DFT results

Within HISS, H_i defect near the interface of the h-BN/monolayer WSe2 heterostack (0.5 Å into monolayer WSe2 from interface 2, bonded to 1 N in charge state +1 and to 1 B in charge state -1) (remark: one site in one model; shallow levels aren't counted; includes a wider rearrangement of the stack) is found to have a stable charge q (EF at the ML WSe2 VBM) of 1 e and a most stable charge state for EF at the CBM of single-layer WSe2 of -1 e.